Crystal, Space group, Case, Method, Remark, Result
Ni5Al3, Cmmm, "Ni vacancy (V_Ni), Ni 2a site, a < b", r2SCAN meta-GGA, -, defect relaxation volume (192-site supercell) -2.5 Å3; d_min(vacancy–Al) 2.42 Å
gaseous Si(OH)⁻, -, "triplet, anion of: hydroxosilicon", ωB97X-D3(BJ), -, "ω_1 (harmonic, 3 modes in ascending order) 671 cm^-1; ω_2 (harmonic, 3 modes in ascending order) 786 cm^-1; ω_3 (harmonic, 3 modes in ascending order) 3902 cm^-1"
baddeleyite-type hafnium oxide, -, "Ru substituting for Hf (Ru_Hf), net magnetization 1 μB (q = -3), 0 μB (q = -4), metastable geometry for q = -3", r2SCAN meta-GGA, one charge is never the lowest (negative U); the host also self-traps holes; such energies were too low in their lab check, "Eem for hole capture at q = -4 (vertical, if radiative) 2.32 eV"
SiClCH3* → SiCH3* + Cl* on the Si-terminated tetragonal MoSi2(112) surface, -, -, harmonic transition-state theory on r2SCAN+rVV10//rev-vdW-DF2, the same calculation in rev-vdW-DF2 missed its lab check on barriers; the surface itself rearranges, "common logarithm of the rate constant of the back reaction in s⁻¹ per site, at 300 °C and unit coverages 5.6"